DFT results

Y3NiAl3Ge2 (P-62m), (10-10) surface, 17.9 Å film; optB86b-vdW; work function: 3.22 eV
RhScLaSi2 (100) surface (No. 119), 6.2 Å thick film; DFT (LDA); work function: 3.83 eV
Sr2Mg6Sn3 (P-62m), (10-10) surface, 7.5 Å film; hybrid DFT (HSE06); work function: 3.44 eV
NbZrHf2N4 (11-20) surface (No. 187), 7.7 Å thick film; MGGAC; work function: 4.19 eV
β-Cu4Ti (001) surface, 6.4 Å thick film; vdW-DF-cx; work function: 4.62 eV
Rh3Zr3Hf2 (100) surface (No. 71), 6.8 Å thick film; DFT-PBEsol; work function: 3.77 eV
MgCuP (P63mc), (10-10) surface, 10.2 Å film; SCAN+rVV10; work function: 4.33 eV
CsCl-type AgSc (110) surface, 14.4 Å thick film; r²SCAN+rVV10; work function: 3.79 eV
MoTi4C4 (001) surface (No. 87), 8.6 Å thick film; DFT-PBEsol; work function: 4.06 eV
PtMo2C (10-10) surface (No. 164), 7.5 Å thick film; HSE12s; work function: 4.28 eV
Sn2CuPdLa (010) surface (No. 11), 13.4 Å thick film; DFT (r2SCAN); work function: 4.07 eV
AlCoHf (10-10) surface (No. 189), 11.8 Å thick film; DFT (LDA); work function: 3.81 eV
NiZrSi2 (001) surface (No. 63), 3.8 Å thick film; DFT (r2SCAN); work function: 4.60 eV
Ru3TiSc2Si3 (010) surface (No. 38), 11.6 Å thick film; DFT-PBEsol; work function: 3.87 eV
CuCo5 (11-20) surface (No. 187), 4.9 Å thick film; DFT-PBEsol; work function: 4.56 eV
AgSb3 (11-20) surface (No. 166), 12.6 Å thick film; hybrid DFT (HSE06); work function: 4.50 eV